DFT results

With r2SCAN, we obtain for a Zn atom (neighbours O at 1.94, 1.97, 2.08 and 2.22 Å; H at 1.75 Å; nearest metal Zn at 2.81 Å; 1.75 Å from the defect) at interstitial H (charge -1; as H on metal; nearest metals Zn at 1.8 Å, In at 2.0 Å, In at 2.1 Å, Zn at 2.9 Å and Zn at 2.9 Å) in amorphous In-Zn oxide (In:Zn = 1:2) (remark: such values missed their lab check; a learned potential made the glass; usually not the lowest form at this charge; includes a lasting rearrangement of the glass; the sign means little, as η is near 1) an electric quadrupole interaction constant C_Q(⁶⁷Zn) of -13.8 MHz and an EFG asymmetry parameter η of 0.92.